{"compound": "ordered Hg₀.₈Zn₀.₂Se₀.₈Te₀.₂ (010)", "space_group": "Imm2, #44", "system": "thickness t = 8.7 Å", "method": "DFT-HSE06", "theoretical electronic band gap [eV]": 1.21}
{"compound": "PuZn₂", "space_group": "Fd3̄m, #227", "system": "Pu-site W, on 1 of 8 sublattice sites", "method": "DFT-r2SCAN", "density of electronic states g(E) within roughly 0.4 eV on either side of the Fermi level [states/eV per atom]": 1.013, "spin polarisation in the vicinity of the Fermi level [%]": 46.20, "total spin moment per cell [μ_B]": 40.35, "maximum local spin moment [μ_B]": 5.173}
{"compound": "Sr2MnAsO6", "space_group": "I4/m", "method": "WC", "theoretical electronic gap between occupied and empty levels [eV]": 0.000}
{"compound": "ordered CuS₀.₅Te₀.₅ (110)", "space_group": "I4̄2d, #122", "system": "thickness t = 7.7 Å", "method": "DFT (LDA)", "density of electronic states g(E) within roughly 0.2 eV on either side of the Fermi level [states/eV per atom]": 0.532}